DFT results

| Crystal | Space group | System | Method | Remark | Result |
|---|---|---|---|---|---|
| InGaZnO4 | P2/m | Ir on Ga's site, with its cations ordered, in its lowest form at each charge | r2SCAN meta-GGA | not checked against measurements | V$_{rel}$ (q = +1, E$_F$ = VBM) 7.2 Å3; relaxation volume (charge state +1, electron reservoir at the CBM) 10.4 Å3 |
| ferroelectric orthorhombic HfO$_2$ | - | interstitial Li (Li$_{\mathrm{i}}$), most stable configuration on the diffusion path | HSE06 hybrid DFT | not checked against measurements | V$_{rel}$ (q = +1, E$_F$ = VBM) 4.9 Å3; relaxation volume (charge state +1, electron reservoir at the CBM) 6.3 Å3 |
| MgO | Fm-3m | B on Mg's site next to a vacancy of Mg, in its lowest form at each charge | HSE06 hybrid DFT | not checked against measurements | defect relaxation volume for q = 0 1.5 Å3 |
| theta-Al$_2$O$_3$ | - | H-H pair (H$_{\mathrm{i}}$–H$_{\mathrm{i}}$), lowest-energy structure taken separately for each charge | DD-r2SCAN | the pair may not be bound; not checked against measurements | V$_{rel}$ (q = -2, E$_F$ = VBM) 10.5 Å3; relaxation volume (charge state -2, electron reservoir at the CBM) -4.0 Å3; ∂E^f/∂ε$_{biax}$, (001) plane, tensile ε > 0, q = -2, E$_F$ = VBM -104 meV/%; strain derivative of the defect formation energy under uniaxial tension along [100], charge state -2, Fermi level at the VBM -72 meV/% |
| wurtzite GaN | - | interstitial Zr (Zr$_{\mathrm{i}}$), most stable configuration on the diffusion path | DFT (PBEsol) | a rival form or path lies close; not checked against measurements | V$_{rel}$ (q = +2, E$_F$ = VBM) 25.3 Å3; relaxation volume (charge state +2, electron reservoir at the CBM) 36.5 Å3 |
| monoclinic Ga$_2$O$_3$ | - | interstitial Al (Al$_{\mathrm{i}}$), most stable configuration on the diffusion path | r2SCAN meta-GGA | a rival form or path lies close; not checked against measurements | V$_{rel}$ (q = +3, E$_F$ = VBM) 12.1 Å3; relaxation volume (charge state +3, electron reservoir at the CBM) 33.8 Å3 |
| zinc-blende SiC | - | interstitial Cl (Cl$_{\mathrm{i}}$), most stable configuration on the diffusion path | r2SCAN meta-GGA | a rival form or path lies close; not checked against measurements | V$_{rel}$ (q = +1, E$_F$ = VBM) 18.0 Å3; relaxation volume (charge state +1, electron reservoir at the CBM) 17.5 Å3 |
| diamond cubic Si | Fd-3m, No. 227 | Ga-H pair (Ga$_{\mathrm{Si}}$–H$_{\mathrm{i}}$), lowest-energy structure taken separately for each charge | r2SCAN meta-GGA | - | defect relaxation volume for q = 0 11.4 Å3; lower bound over defect orientations of the formation energy change per unit tensile biaxial strain in the (001) plane, defect charge 0 -89 meV/%; (dE_f/dε_∥)_max over orientations, (001) biaxial strain, tension positive, q = 0 -83 meV/%; lowest slope of formation energy vs. tensile strain among defect orientations, uniaxial stress along [110], charge 0 -54 meV/%; maximum ∂E$_{form}$/∂ε over orientations, uniaxial tension along [110] with lateral relaxation, charge state 0 -30 meV/% |
| cubic Ni$_3$Si | Pm-3m, No. 221 | O bound to the Si vacancy, O coordinated by 4 Ni | r2SCAN meta-GGA | rough, from a coarse k-mesh | relaxation volume ΔV$_{rel}$ 2.4 Å3 |
| fluorite-type CoSi$_2$ | - | Cd substituting for Co (CdCo) | r2SCAN meta-GGA | not checked against measurements | relaxation volume ΔV$_{rel}$ 16.0 Å3; dE_f/dε for biaxial strain in the (001) plane, tension positive -157 meV/%; ∂E$_{form}$/∂ε for [100] uniaxial loading with free lateral relaxation, tensile strain positive -49 meV/% |
| wurtzite AlN | P6$_3$mc, No. 186 | Pd substituting for Al (PdAl), lowest-energy structure taken separately for each charge | DD-r2SCAN | not checked against measurements | V$_{rel}$ (q = +1, E$_F$ = VBM) 5.2 Å3; relaxation volume (charge state +1, electron reservoir at the CBM) 12.2 Å3; ∂E^f/∂ε$_{biax}$, (001) plane, tensile ε > 0, q = +1, E$_F$ = VBM -106 meV/%; strain derivative of the defect formation energy under uniaxial tension along [100], charge state +1, Fermi level at the VBM -38 meV/% |
| β-Si$_3$N$_4$ | P6$_3$/m, No. 176 | vacancy-H pair (Vac$_{\mathrm{N}}$–H$_{\mathrm{i}}$), lowest-energy structure taken separately for each charge | HSE06 hybrid DFT | not checked against measurements | V$_{rel}$ (q = +2, E$_F$ = VBM) 3.1 Å3; relaxation volume (charge state +2, electron reservoir at the CBM) 7.6 Å3; ∂E^f/∂ε$_{biax}$, (001) plane, tensile ε > 0, q = +2, E$_F$ = VBM -153 meV/%; strain sensitivity of the defect formation energy under [100] uniaxial tensile stress, signed minimum over orientations (q = +2, Fermi level at VBM) -58 meV/%; max. dE_f/dε over orientations (uniaxial stress ∥ [100], tensile ε > 0, q = +2, E$_F$ = E$_{VBM}$) -16 meV/% |